Simulation summary

When an O atom (neighbours Ga at 1.84 Å (which has 4 O), Ga at 1.97 Å (4 O), In at 2.20 Å (5 O), In at 2.29 Å (6 O)) in amorphous oxide with a metal composition of In:Ga:Zn = 2:3:1 (no defects, quench #6, broadening = 1 eV, energy calibrated to expt. ZnO peak) is calculated with LAK with a full core hole on r2SCAN geometries (remark: not checked against measurements; a learned potential made the glass), the O K-edge XANES peak height (absolute cross section, peak 1 of 3) is 1.21 Mb, the σ_peak (O K-edge, 2nd of 3 peaks) is 1.17 Mb and the O K-edge absorption cross section at the 3rd of 3 peaks is 0.40 Mb.